First-principles data

| Compound | Symmetry | System | Functional | Result |
|---|---|---|---|---|
| hexagonal Hf4AsN4Br2 | P6_3/mmc, no. 194 | - | r2SCAN+D4 | ΔE_f -1.8 eV atom⁻¹ |
| monoclinic MgNiPdO4 | P2/m, no. 10 | - | r2SCAN+U | atomic volume 11 A^3/atom |
| monoclinic Ni3Rh8(22-5) surface | C2/m, no. 12 | - | r2SCAN | WF 4.5 eV |
| orthorhombic Ba2SiO4 | - | - | r2SCAN | net magnetization 0.0 μ_B/atom |
| monoclinic Ta8MoGa2Sn(11-2) surface | C2/c, no. 15 | - | r2SCAN | WF 3.9 eV |
| HgWS2 | P-3m1 | - | r2SCAN+rVV10 | ΔE_f -0.7 eV atom⁻¹ |
| rhombohedral Mg7NiO8 | R-3m, no. 166 | temperature: 300 | Boltzmann equation in r2SCAN+U | mean relative phonon linewidth at 300 K (BTE, r2SCAN+U) 0.81 % |
| rhombohedral CaMgMn2O4 | R-3m, no. 166 | - | r2SCAN | atomic volume 11 A^3/atom |